Computed values

When Ti₃RhCo₂Ir₆ (space group P2/m) is calculated with HSE12s, the volume is 13.4 A^3/atom.
We ran GLLB-SC on Sn₃S₂Se₄ (space group C2/m) and found that its computed band-gap energy is 1.56 eV.
We ran MS-B86bl on Zr₄C₂SbS (space group P-6m2) and found that its density of states N(E) averaged over approximately E_F ± 0.4 eV is 0.373 states/eV per atom.
We ran BEEF-vdW on oxygen on the sulfur site (site 1 of 2) in MgCu₂SiS₃Se (space group Cm) (1-in-15 replacement) and found that its computed largest gap near E_F is 1.542 eV and its computed energy separation between the highest filled and lowest empty states is 1.542 eV.
We ran r2SCAN+D3(BJ)-ATM on the (101) surface of Mg4GaSn (space group P4/mmm) (11.4 Å film) and found that its workfunction is 3.69 eV.
When the (11-20) surface of La₂Pt₃PdSn₂ (space group P3m1) (6.9 Å thick layer) is calculated with HSE06 hybrid DFT (remark: doubtful: it includes the strain energy of another functional's geometry), the surface energy σ is 1.12 J/m2.
When silicon on the gallium site (5-fold site) in KGa₃ (space group F222) (1-in-18 replacement) is calculated with DFT (PBEsol), the substitution energy is 0.59 eV.
When indium on the germanium site in CoTl₂GeO₆ (space group R3) (1-in-4 replacement) is calculated with N12 (remark: doubtful: it includes the strain energy of another functional's geometry), the substitution energy is 1.10 eV.
We ran HSE06 hybrid DFT on InAl3Sb4 (space group I-42m) and found that its computed largest gap near E_F is 1.597 eV and its computed energy separation between the highest filled and lowest empty states is 1.597 eV.
We ran r2SCAN meta-GGA on SrMg₄Ag₂ (space group P4₂/mnm) and found that its density of states N(E) averaged over approximately E_F ± 0.4 eV is 0.406 states/eV per atom.
We ran r2SCAN meta-GGA on TaW₂S₄Se₂ (space group Cm) and found that its density of states N(E) averaged over approximately E_F ± 0.2 eV is 0.315 states/eV per atom.
When the (001) surface of Ba₈AuIn₂ (space group C2/m) (15.1 Å thick layer) is calculated with vdW-DF2 (remark: doubtful: the cells may differ in a second way, such as a distortion that only some of them made, so their differences needn't come from the stated change), the workfunction is 0.77 eV.
When SrGa₂S₄ (space group I422) is calculated with DFT-LDA, the elastic Debye temperature θ_D is 321.7 K.
We ran DFT (PBEsol) on Ge3Si2C (space group I-4m2) and found that its volume is 17.9 A^3/atom.
We ran r2SCAN meta-GGA on a neutral vacancy on the silver sublattice (site 2 of 2) in AgH₂SO₅ (space group P-1) (supercell size: 36 atoms, reference: pure elements) and found that its ΔE_f is 2.02 eV.
When I substituting for Te (site 2 of 4) in CdHg2Te3 (space group Pmm2) (1 in 12) is calculated with r2SCAN meta-GGA (remark: doubtful), the substitution energy is 0.15 eV.
When sulfur on the carbon site in V₂GaC MAX phase (1-in-8 replacement) is calculated with HSE06 hybrid DFT, the density of states N(E) averaged over approximately E_F ± 0.4 eV is 0.437 states/eV per atom.
We ran vdW-DF-cx on a sheet of WReS4 (space group Pmmn) (1 layer) and found that its workfunction is 4.36 eV.
When cadmium on the magnesium site in MgYCu (space group C2/m) (1-in-12 replacement) is calculated with HSE06 hybrid DFT, the density of states N(E) averaged over approximately E_F ± 0.4 eV is 0.560 states/eV per atom.
We ran DFT-LDA on a neutral lead interstitial in PbSnSSe (space group P2/m) (supercell size: 32 atoms, reference: pure elements) and found that its ΔE_f is 2.84 eV.
We ran r2SCAN meta-GGA on the (100) surface of Cs₂UO₄ (space group I4/mmm) (6.6 Å thick layer) and found that its surface energy σ is 0.53 J/m2.
We ran DFT (PBEsol) on the (010) surface of CuGeO₃ (space group P2₁/c) (10.1 Å thick layer) and found that its CBM depth below vacuum is 6.32 eV.
We ran LDA+SOC on Au₅Ag (space group P-6m2) and found that its density of states N(E) averaged over approximately E_F ± 0.4 eV is 0.313 states/eV per atom.
When Cu₅AgAl₉ (space group C2) is calculated with PET-OMAD-S (machine-learned potential), the B_0 is 100 GPa.
We ran DFT (PBEsol) on the (010) surface of LiMnF₄ (space group P2₁/c) (4.6 Å thick layer) and found that its maximum site-projected spin moment is 3.245 μB.
We ran HSE06 hybrid DFT on the (001) surface of CdHg₂SeO₆ (space group P-1) (13.9 Å thick layer) and found that its ionization potential is 8.32 eV.
We ran WC on cadmium on the hafnium site in tetragonal SrHfO₃ (1-in-6 replacement) and found that its total spin magnetic moment of the cell is 2 μB and its maximum site-projected spin moment is 0.338 μB.
When TaW3Mo4Ru4Pt4 (space group Immm) is calculated with SevenNet-0 (machine-learned potential), the E_f is -0.32 eV per atom.
When zinc on the silver site (next to 3 Ag, 12 Au and 1 Sr) in SrAu₈Ag₃ (space group Cm) (1-in-9 replacement) is calculated with r2SCAN meta-GGA, the substitution energy is 0.21 eV.
We ran r2SCAN+rVV10 on manganese on the platinum site in pyrite-type PtN₂ (1-in-16 replacement) and found that its total spin magnetic moment of the cell is 3 μB and its maximum site-projected spin moment is 3.018 μB.
We ran DFT-LDA on the (100) surface of Nb₂S (space group P4/nmm) (6.7 Å thick layer) (remark: doubtful: it includes the strain energy of another functional's geometry) and found that its surface energy σ is 2.30 J/m2.
When the (11-20) surface of Ge₂Te₃ (space group R-3m) (4.1 Å thick layer) is calculated with DFT-LDA, the density of states N(E) averaged over approximately E_F ± 0.2 eV is 0.594 states/eV per atom.